Calculated properties

GaFeRbF6 (P312), under +3.6% shear between [0001] and [1-100] by MACE-MPA-0 (machine-learned potential) -> energy relative to the unstrained cell 0.806 meV/atom, shear stress 0.406 GPa
Cu3Sr2O5 (Immm), under +0.75% shear between [010] and [001] by PET-OMat-S (machine-learned potential) -> energy relative to the unstrained cell 0.182 meV/atom, shear stress 0.590 GPa
TiCoPtAl (Pmma), -0.75% uniaxial strain along [010] by EAM (force field) -> energy relative to the unstrained cell 0.201 meV/atom, uniaxial stress, positive in tension -0.575 GPa
Sn2Pb3MgSe6 (P3m1), under uniaxial strain of -1% in the [11-20] direction by SevenNet-l3i5 (machine-learned potential) -> energy relative to the unstrained cell 0.375 meV/atom, uniaxial stress, positive in tension -0.431 GPa
Cr4Ta5 (I4/mmm), (110) in-plane biaxial strain of -3%, no out-of-plane cell relaxation by SevenNet-l3i5 (machine-learned potential) -> energy relative to the unstrained cell 40.36 meV/atom, mean in-plane stress, positive in tension -15.25 GPa
Sn2Rh (I4/mcm), +2% (001) biaxial strain by LAK (remark: doubtful) -> energy relative to the unstrained cell 9.372 meV/atom
B2S2O9 (C2), +1.5% biaxial strain in the (001) plane, other dimensions held by SevenNet-0+D3(BJ) (machine-learned potential) -> energy relative to the unstrained cell 2.316 meV/atom, mean in-plane stress, positive in tension 2.202 GPa
Si5Ge6C (P3m1), -1.5% uniaxial strain along [0001] by SOGGA -> energy relative to the unstrained cell 2.476 meV/atom, uniaxial stress, positive in tension -2.689 GPa
bismite (bismuth oxide), +1.5% (001) biaxial strain by SevenNet-l3i5 (machine-learned potential) -> energy relative to the unstrained cell 1.968 meV/atom, mean in-plane stress, positive in tension 1.174 GPa
Ag5Ca4Sr (P4/mmm), -1% (001) biaxial strain by PET-OMat-S (machine-learned potential) -> energy relative to the unstrained cell 0.713 meV/atom, mean in-plane stress, positive in tension -0.427 GPa
SnAg2MgSe4 (I-42m), +0.75% (110) biaxial strain by r2SCAN -> energy relative to the unstrained cell 0.685 meV/atom, mean in-plane stress, positive in tension 0.559 GPa
rutile molybdenum dioxide, -1.5% (110) biaxial strain by PET-OMat-S (machine-learned potential) -> energy relative to the unstrained cell 8.971 meV/atom, mean in-plane stress, positive in tension -8.170 GPa
PtLi7 (Fm-3m), +3% biaxial strain in the (001) plane, other dimensions held by r2SCAN -> energy relative to the unstrained cell 4.202 meV/atom
In2Au (Fm-3m), (110) in-plane biaxial strain of +3%, no out-of-plane cell relaxation by TM (remark: doubtful) -> energy relative to the unstrained cell 19.00 meV/atom
zinc-blende indium nitride, under +2.25% shear between [110] and [001] by PBEsol+D3(BJ) -> energy relative to the unstrained cell 1.679 meV/atom, shear stress 1.611 GPa
platinum dioxide (PtO2) (Pa-3), (111) in-plane biaxial strain of +2.4%, no out-of-plane cell relaxation by mBEEF -> energy relative to the unstrained cell 21.17 meV/atom, mean in-plane stress, positive in tension 14.24 GPa
Ni3PtFe2 (P4/mmm), -2.4% (001) biaxial strain by PET-OMat-S (machine-learned potential) -> energy relative to the unstrained cell 10.88 meV/atom, mean in-plane stress, positive in tension -6.469 GPa
BiOF (R-3m), +3% shear strain between [1-100] and [0001] by r2SCAN+D3(BJ) -> energy relative to the unstrained cell 1.475 meV/atom, shear stress 1.046 GPa
Au5Al (P4/mmm), +1.6% biaxial strain in the (001) plane by SevenNet-l3i5 (machine-learned potential) -> energy relative to the unstrained cell 2.163 meV/atom, mean in-plane stress, positive in tension 1.282 GPa
NbHf2AlO8 (I-4m2), -0.8% (001) biaxial strain by AM05 -> energy relative to the unstrained cell 2.079 meV/atom, mean in-plane stress, positive in tension -3.011 GPa
Ga3InBP5 (R3m), -2.25% (11-20) biaxial strain by HSE06 -> energy relative to the unstrained cell 13.16 meV/atom
Hg3Be2S5 (R3m), -1% uniaxial strain along [0001] by PBEsol -> energy relative to the unstrained cell 0.750 meV/atom, uniaxial stress, positive in tension -1.141 GPa
Ga3AlAsSb3 (P3m1), -1% (0001) biaxial strain by PET-OMat-S (machine-learned potential) -> energy relative to the unstrained cell 2.109 meV/atom, mean in-plane stress, positive in tension -1.188 GPa
Ga7Pt2Sc (I4/mmm), -2.4% (110) biaxial strain by r2SCAN (remark: doubtful) -> energy relative to the unstrained cell 9.422 meV/atom